First-principles data

| Formula | Symmetry | Theory | Calculated lowest direct band-gap energy E_dir [eV] |
|---|---|---|---|
| H6K2O6Si | R-3 | DFT (PBEsol) | 5.078 |